MEAM (force field) run on Co3Cu2 (space group Immm) finished: cell volume per atom = 11.6 Å³ per atom
DFT (LDA) run on Ti4C3 (space group R-3m), (10-10)-plane biaxial strain: -1.5% finished: calculated band gap E_g = 0.00 eV
DFT-PBE run on SnC8Si (space group P1) finished: density of electronic states g(E) within roughly 0.4 eV on either side of the Fermi level = 0.075 states/eV per atom
DFT-PBE run on NiCuAl2 (space group P4/mmm), (001)-plane biaxial strain: -2% finished: lowest optical phonon frequency at Γ (imaginary shown as negative) = 145.2 cm-1
PBEsol+SOC run on Sn3SiGe4 (space group P3m1) finished: calculated band gap E_g = 0.00 eV
MACE-MPA-0 (machine-learned potential) run on Fe2GaAl (space group P4/mmm) finished: lowest optical phonon frequency at Γ (imaginary shown as negative) = 181.6 cm-1
DFT (r2SCAN) run on elpasolite K2NaYF6 finished: electron band mass = 0.56 m₀
PET-OMat-S (machine-learned potential) run on SiVN2F2 (space group Pm) finished: modulus of rigidity (Hill average) = 27.82 GPa, Young's modulus (Voigt–Reuss–Hill average) = 67.60 GPa